Computed values

Compound  Symmetry  Case  Method  Result
Cd<sub>3</sub>MgS<sub>3</sub>Te  Cm  Sb<sub>Te</sub> center (next to 3 Cd and 1 Mg), 1 out of 4  r2SCAN meta-GGA  ΔE<sub>sub</sub> 1.77 eV
AgInLaSr  F-43m  (110) slab, 11.0-Å-thick slab  HSEsol+SOC  density of states within about 0.2 eV of the Fermi energy 0.497 states/eV per atom
Sr2GdNbO6  P21/c  Y substituting for Sr, 12.5% Y  r2SCAN meta-GGA  net μ<sub>spin</sub> per cell 29 μB; maximum spin magnetic moment on a single atom 6.917 μB
SbSiV  P4/nmm  (100) slab, 3.5-Å-thick slab  MVS  total magnetic moment per atom 0.65 μ_B/atom